Simulation summary

inverse spinel NiFe2O4 [Imma], gap: HSE06, wavelength: 589, thickness: 50; r2SCAN+U with independent particles and HSE06's gap; spread of the absorption onset energy E_onset between polarisations: 0.06 eV; optical absorption coefficient α at 589 nm: 0.00 per μm; theoretical maximum solar cell efficiency for a film 50 nm thick: 1.3 %; independent-particle electronic dielectric constant: 5.10; Abbe number: 11.9 [measured: NiFe2O4 (spinel, Fd-3m): electronic permittivity 7 (at 5000 nm, real part at about 5 um, above lattice modes, infrared optical constants)]